Ti₃W intermetallic (No. 71)
functional: HSE06
cell volume per atom: 17 Å3/atom

Pd₅SiP (No. 123)
functional: BLYP
cell volume per atom: 16 Å3/atom

Zr2MoB6 (P6/mmm)
functional: SevenNet-0 (machine-learned potential)
remark: without LO-TO splitting
top zone-centre optical mode: 774 cm-1

SrCaAsBr (No. 160)
functional: GGA-PBEsol
total (electronic + ionic) dielectric constant: 13

Sn₅GeSi₃C₃ (No. 8), (010) in-plane biaxial strain of +2%
functional: HSE06
calculated energy gap: 0.0 eV

Ba₄Sr₂Te₃S₃ (No. 8)
functional: LDA
calculated energy gap: 1.8 eV

MnReIr₁₀ intermetallic (No. 12)
functional: LDA
calculated energy gap: 0.0 eV

scandium germanide Sc₂Ge (No. 194)
functional: HSE06
calculated energy gap: 0.0 eV